Computed values

- Mg$_5$S$_3$SeTe (Imm2): r2SCAN mean electron mass 0.29 electron masses
- ZrPd$_2$O$_6$ (P$\bar{3}$1m): r2SCAN (remark: doubtful) mean electron mass 0.85 electron masses